## Ga3Zr5 [P6_3/mcm]
r2SCAN+rVV10 results
shear modulus: 74 GPa
Young's modulus: 182 GPa

## Mo3VO6 [R3]
r2SCAN+U results
shear modulus: 59 GPa
Young's modulus: 161 GPa